Simulation summary

* amorphous indium zinc oxide with an atomic In:Zn ratio of 1:1, Zn atom (bonded to 5 O; 3.96 Å from the defect) at interstitial H (charge -1; as H on metal; nearest metals Zn at 1.6 Å, Zn at 1.7 Å, In at 3.3 Å, Zn at 3.5 Å and In at 3.6 Å): r²SCAN (remark: such values missed their lab check; a learned potential made the glass; usually not the lowest form at this charge; the sign means little, as η is near 1) quadrupole coupling C_Q of ⁶⁷Zn -18.6 MHz, field-gradient asymmetry η 0.92
* HZO (HfZrO$_{4}$) (space group Pc, monoclinic), defect pair of the O self-interstitial and W substituting for Hf ($\mathrm{O_{i}}$–$\mathrm{W_{Hf}}$), polar orthorhombic phase, Hf and Zr in alternate (001) planes, charge -1, spin 1/2, about C1 symmetry, nucleus: O with 1 W at 1.85 Å and 2 Zr at 2.30 to 2.38 Å, part of the defect, 1.85 Å from the atom with the most spin: PBEsol on HSE06 geometries isotropic ¹⁷O hyperfine coupling a 2.22 MHz, axial ¹⁷O hyperfine coupling b (A∥ = a + 2b) 1.77 MHz, quadrupole coupling eQVzz/h of ¹⁷O 3.15 MHz, net spin on the atom (in its Voronoi cell) 0.003 electrons
* α-MoO$_{3}$(010) (initially bare) at a coverage of 5.4 HBr/nm², reaction HBr(g) → HBr(surface, split or whole), A = 1.29 nm² per surface cell: RPBE//r2SCAN+rVV10 (remark: not checked against measurements; a rebuilt layer, which a real surface needn't reach; the slab may be too thin) mean reaction energy (from zero up to this coverage) -0.16 eV, mean reaction energy (from 3.1 per nm² up to this coverage) -0.29 eV
* clean MgO(100) surface, recoil ejection of Mg from the surface, 50° off-normal (outward) kick at a random open azimuth on the Mg atom 0.04 Å under the highest atom, 5-fold Mg-O bonded to the surface, 1.41 nm² surface cell at 0 K: RPBE on r2SCAN geometries (remark: not checked against measurements) frozen-atom removal energy (to take neutral Mg far away with every atom frozen) 9.47 eV
* a-Hf$_{0.5}$Zr$_{0.5}$O$_{2}$-coated a-SiO$_{2}$, O atom (bonded to 3 Zr at 2.06 to 2.16 Å; 2.2 Å from the defect's centre; 5.6 Å into the amorphous Hf0.5Zr0.5O2 from the interface) at interstitial H (charge +1; 4.6 Å into the amorphous Hf0.5Zr0.5O2 from the interface) in a stack: HSE06 ΔSCF (remark: atoms' shifts narrowly missed their lab check; one small model of the interface) core-level O 1s binding-energy shift (relative to the same atom without the defect) 0.23 eV
* amorphous gallium zinc oxide with an atomic Ga:Zn ratio of 1:5, O atom (bonded to 1 Ga and 3 Zn; 3.85 Å from the defect) at interstitial H (charge +1; as a hydroxyl; nearest metals Zn at 2.5 Å, Zn at 2.5 Å, Zn at 2.6 Å, Zn at 2.8 Å and Zn at 2.9 Å): HSE06 on r2SCAN geometries (remark: such values missed their lab check; a learned potential made the glass; includes a lasting rearrangement of the glass; the sign means little, as η is near 1) quadrupole coupling C_Q of ¹⁷O -3.17 MHz
* vacancy-compensated Y-doped zinc-blende ZnO (Y on 12.5% and vacancies on 6.25% of cation sites), σ = 0, single SQS configuration, Zn$_{39}$Y$_{6}$O$_{48}$: r²SCAN (remark: not checked against measurements) energy relative to the wurtzite phase 12.7 meV per formula unit
* fluorinated m-HfO$_{2}$($\bar{1}$11) at a coverage of 18.3 F atoms nm⁻², surface Hf atom (bonded to 3 O and 4 F, and to F of the adsorbate; 2.2 Å below the adsorbate-free surface's top heavy atom) beside intact adsorbed hexafluorobutadiene, coverage = 0.76/nm2: r2SCAN+rVV10 (remark: the surface is metastable, as it has a lower form) shortest bond length Hf-O 1.96 Å, longest bond length Hf-O 2.25 Å, shortest bond length Hf-F 2.03 Å, longest bond length Hf-F 2.36 Å, bond length Hf-F (to the adsorbate) 2.71 Å
* argutite (germanium dioxide), defect pair of H at an interstitial site and N substituting for O ($\mathrm{H_{i}}$–$\mathrm{N_{O}}$), Cs-symmetric defect, net charge 0: RPBE at r2SCAN's lattice distance H···O (to the nearest acceptor that the defect's H faces) 1.933 Å, bond length N-H (at the defect) 1.025 Å
* Si(OEt)4 adsorbed on bare θ-TaN(0001), ending in Ta, coverage 1.12 per nm², reacted: split into SiC6H15O3 (on Ta) and C2H5O (on Ta), 1 Si-O bond opened: vdW-DF2 (remark: the same calculation in r2SCAN+rVV10 missed its lab check; the surface is metastable, as it has a lower form; other products may be lower) reactive adsorption energy from the gas (negative if exothermic) -3.63 eV
* amorphous indium zinc oxide with an atomic In:Zn ratio of 2:1, O atom (bonded to 3 In and 1 Zn at 2.09 to 2.20 Å), defect-free, melt-quenched sample 6: HSE06 on r2SCAN geometries (remark: such values missed their lab check; a learned potential made the glass) quadrupole coupling C_Q of ¹⁷O 3.39 MHz
* Rh_4 cluster on α-cristobalite SiO$_{2}$(101) (2.4 OSiMe3/nm², 2.4 OH/nm²), lowest-energy geometry found, no chemical reaction with the support: r2SCAN+rVV10 (remark: this method missed its lab check; may include a change of the surface itself; an atom lies within the surface; rests on an intact structure that is metastable against reacting with the surface) energy to split into adsorbed clusters of 2 and 2 atoms 2.40 eV